SrTiF6 (R-3m), -1.5% biaxial strain in the (0001) plane by r2SCAN → cell length a 7.050 angstrom, c lattice constant 7.043 angstrom, crystal density 4.100 g/cc, average distance from each atom to its closest neighbor 1.955 angstrom, shortest Ti–X distance (X in the first shell) 1.863 angstrom, distance from titanium to the furthest atom in its first coordination sphere 1.863 angstrom
ScCdCuS$_{3}$ (Cm) by PBEsol (remark: doubtful) → directional harmonic mean hole mass ⟨1/m$_{h}$*⟩⁻¹ 1.133 m_e
AuMgBa$_{2}$ (Amm2) by HSE06 → density of electronic states g(E) within roughly 0.2 eV on either side of the Fermi level 0.617 states/eV per atom, ⟨v$_{F}$⟩ 4.063 10⁵ m/s
IrRh (I41/amd) by r2SCAN → basal-plane ρλ 4.019 10⁻¹⁶ Ω m², ρ × λ parallel to the c axis 4.809 10⁻¹⁶ Ω m²
TiPbO$_{3}$ (P2$_{1}$/m) by LDA (remark: doubtful: it includes the strain energy of another functional's geometry) → enthalpy of formation -2.6 eV per atom [expt.: TiPbO3 (macedonite, P4mm): formation enthalpy -1198.7 kJ/mol (298.15 K)]
FeSrF$_{6}$ (R-3) by r2SCAN+rVV10 (remark: doubtful: the average over energy may be far from the value at the Fermi level itself, and can even change the other way) → density of electronic states g(E) within roughly 0.2 eV on either side of the Fermi level 0.628 states/eV per atom
Al$_{4}$AgSi (I4$_{1}$/amd) by SevenNet-0 (machine-learned potential) → enthalpy of formation 0.0 eV per atom
CoNbSi (F-43m), +4.5% uniaxial strain along [111] by PBEsol → lowest zone-centre optic mode frequency (negative when imaginary) 263.3 cm⁻¹
AgRbF$_{2}$ (R-3m) by vdW-DF2 → directional harmonic mean hole mass ⟨1/m$_{h}$*⟩⁻¹ 4.913 m_e, VRH shear modulus G 4.11 GPa, Young's modulus (Voigt–Reuss–Hill average) 11.68 GPa, C$_{11}$ 23.41 GPa, C$_{12}$ 17.80 GPa
Ga$_{2}$Au$_{2}$SeTe$_{3}$ (C2) by vdW-DF-cx → calculated band-gap energy 0.0 eV
ZnAgAu$_{2}$ (P4/mmm) by PBEsol → C$_{13}$ 140.8 GPa, C$_{33}$ 152.6 GPa, C$_{44}$ 59.91 GPa, Drude plasma energy ħω_p averaged over directions 8.551 eV, intraband plasma energy for polarisation parallel to the basal plane 8.837 eV, free-carrier plasma energy in the c direction 7.947 eV
PtPd$_{2}$V (P4/mmm) by HISS → lowest zone-centre optic mode frequency (negative when imaginary) 126.2 cm⁻¹
HfTe (P-6m2) by PET-OMat-S (machine-learned potential) → average volume per atom 24 Å³/atom
Nb$_{4}$GeC$_{2}$Sb (P-6m2) by WC → calculated band-gap energy 0.0 eV
1T-VS2 (P-3m1) by PBEsol+DMFT → largest long-lived d-shell local moment in the paramagnetic state 0.469 Bohr magnetons, largest equal-time local magnetic moment of any d shell 1.839 Bohr magnetons, quasiparticle mass enhancement 1.456
V2GaC (R-3m) by BLYP (remark: doubtful: it includes the strain energy of another functional's geometry) → structural energy difference relative to the R3m form 42.95 meV per atom